Simulation summary

compound, space group, method, result
Ti2SiCrC4, No. 156, MACE-MPA-0 (machine-learned potential), lowest zone-center optical phonon frequency (negative if imaginary) 92.81 cm-1
Ag2Mg2Sr3Sb4, No. 164, r2SCAN meta-GGA, K_0 45 GPa
MgCd3Se3Te, Amm2, r2SCAN-L, harmonic mean of the directional hole effective masses 0.298 m0
GaAlSSe2, No. 25, r2SCAN meta-GGA, E_f -0.88 eV atom⁻¹